Calculated properties

Task: estimate the PBEsol result for Mg₂Ca₄SSe₅ in C2/m (remark: doubtful).
Answer: me* 0.40 m_0